Computed values

crystal	symmetry	system	theory	remark	result
beta-Si3N4	P6_3/m	C_Si defect, net spin 0 μB at charge 0 and 1 μB at charge -1	DD-r2SCAN	one charge is never the lowest (negative U); such values missed their lab check	emission linewidth at 0 K for hole capture by the -1 charge state 0.48 eV
HCOOH adsorbed on the (111) face of rhodium with an existing adlayer of 1.9 EtCp/nm²	-	1.57 nm² cell	RPBE//rev-vdW-DF2	the same calculation in rev-vdW-DF2 missed its lab check on clean surfaces	energy of adsorption (negative = exothermic) 0.28 eV
amorphous In-Ga-O with In:Ga = 1:2	-	Ga atom (bonded to 5 O; 3.29 Å from the defect) at interstitial H (charge -1; as H on metal; nearest metals Ga at 1.7 Å, In at 1.9 Å, Ga at 3.0 Å, Ga at 3.3 Å and In at 3.3 Å)	HSE06 on r2SCAN geometries	such values missed their lab check; a learned potential made the glass; usually not the lowest form at this charge	⁷¹Ga C_Q 19.8 MHz
Ru2Al3	I4/mmm	vacancy-assisted W migration, on Al's site, paired with a vacancy of Al, rich limits set by the pure elements or spontaneous vacancies, ignoring other compounds	PBEsol on r2SCAN geometries	the same calculation in r2SCAN missed its lab check; diffusion in real samples may be far faster	activation energy of diffusion with equilibrium vacancies, Ru-rich 3.36 eV; activation energy of diffusion with equilibrium vacancies, Al-rich 4.48 eV
O vacancy with added H and F near the interface of amorphous Al2O3 on amorphous InGaZnO4	-	5.1 Å into the amorphous Al2O3 from interface 1	r2SCAN meta-GGA	one site in one model; shallow levels aren't counted	only stable charge state within the gap of amorphous InGaZnO4 2 e
gaseous TeH(SMe)	-	name: hydrido(methanethiolato)tellurium	binary-encounter-Bethe (BEB) theory on G0W0 levels//ωB97X-D3(BJ)	not checked against measurements	total ionization cross section at an incident electron energy of 70 eV 13.2 Å²; total ionization cross section at an incident electron energy of 100 eV 12.2 Å²; total ionization cross section at an incident electron energy of 200 eV 8.96 Å²; total ionization cross section at an incident electron energy of 500 eV 4.96 Å²; total ionization cross section at an incident electron energy of 1000 eV 2.93 Å²
reactant complex of the gas-phase ligand exchange Al(CH3)2Cl + Si(CH3)3(N(CH3)2) → Al(N(CH3)2)(CH3)Cl + Si(CH3)4	-	singlet	r2SCAN-D4//ωB97X-D3(BJ)	not checked against measurements	enthalpy change from the free reactants at 298 K -117.3 kJ mol⁻¹
zinc-blende AlP	-	Ir_Al defect	HSE06 hybrid DFT	-	0–0 transition energy for electron capture starting from charge state +1 1.30 eV; E_rel (e⁻ capture at q = +1) 0.25 eV; avg. phonon energy (e⁻ capture at q = +1) 36 meV; lower limit of the Huang-Rhys parameter for electron capture at q = +1 6.9; classical energy barrier to non-radiative electron capture by the defect in charge state +1 1.11 eV; PL peak position for radiative electron capture by the +1 charge state 1.06 eV